DFT results

## the reaction 2 [Al(N(CH3)2)3]2(g) + TiCl4(g) → TiAl2(s) + 2 Al(N(CH3)2)Cl2(g) + 10 CH3NCH2(g) + 5 H2(g)
r2SCAN+rVV10//rev-vdW-DF2 results
remark: this method missed its lab check, putting depositions too far uphill
electronic reaction energy: 19.09 eV
reaction free energy with each gas at 1 bar (200 °C): 6.59 eV
reaction free energy with each gas at 1 bar (300 °C): 4.38 eV
reaction free energy with each gas at 1 bar (400 °C): 2.16 eV

## Mo(C6H6)2* fragmentation step giving Mo(C6H6)* + C6H6* on an Mo(321) slab
RPBE//rev-vdW-DF2 results
remark: this method puts whole depositions too far uphill
reaction energy (each species adsorbed separately): -1.19 eV